First-principles data

formula; space group; case; method; result
Sr2YAgSe4; P2/m; -; DD-RSH-CAM; calculated smallest direct gap 2.541 eV
SrAuIn2Ge; I4mm, No. 107; -0.5% uniaxial strain along [110]; r2SCAN; volume 24.6 Å³/atom